Computed values

1. Al4InGaSe6 (Cm): rev-vdW-DF2 volume 25.8 Å³ per atom
2. rhombohedral Hf2ZrNbN4 (R-3m, No. 166), (11-20) face, slab thickness = 6.3 Å: MS-B86bl work function 2.87 eV
3. tetragonal V2Co2Au (P4/mbm, No. 127): rev-vdW-DF2 density of states within about 0.2 eV of the Fermi level 1.087 states/eV per atom
4. Sc5In3N8 (P2/m), Sn substituting for Sc (site 3 of 4), 1 in 10: DFT (PBEsol) calculated widest gap near the Fermi level 1.091 eV, calculated gap between filled and empty levels 0.000 eV
5. Pt3Sb2 (Ibam), (110) surface, 11.1 Å film: HSE06 hybrid DFT (remark: doubtful: it includes the strain energy of another functional's geometry) surface energy 1.43 J/m²
6. Zr2NbTe6 (C2/m): r²SCAN+D3(BJ) mean spacing of the layers 7.005 Å
7. 2H-WSe2 (P63/mmc), C substituting for Se, 1 in 16: r²SCAN+D3(BJ) lattice constant a 3.289 Å, lattice constant c 13.03 Å, mean distance from the doped site to its 3 nearest neighbours 2.021 Å, change in volume per atom -0.826 %
8. orthorhombic Ti3B4 (Immm, No. 71), (010) face, slab thickness = 8.1 Å: r2SCAN meta-GGA mean distance to the nearest neighbour 1.989 Å, distance between the film's outermost nuclei 6.518 Å, shortest distance between two atoms 1.747 Å